Calculated properties

formula; space group; case; theory; result
L12 TaRh3; Pm-3m; Bi substituting for Ta, 1 in 8; PBEsol; density of states N(E) averaged over approximately E_F ± 0.4 eV 0.633 states/eV per atom
tetragonal Fe-Co-Pt compound Fe2CoPt3; P4/mmm, No. 123; -; optB86b-vdW; "density of states N(E) averaged over approximately E_F ± 0.4 eV 0.951 states/eV per atom; electron spin polarization in an energy window around E_F -39.30 %; maximum local spin moment 2.790 μ_B"
ScAgGa; P31m; neutral H interstitial, 27-atom cell; HSE06; density of states N(E) averaged over approximately E_F ± 0.4 eV 0.321 states/eV per atom
tetragonal Sc5Se4S; I4/m, No. 87; Cl-for-Se substitution, 1 in every 12 substituted; vdW-DF2; density of states N(E) averaged over approximately E_F ± 0.4 eV 0.603 states/eV per atom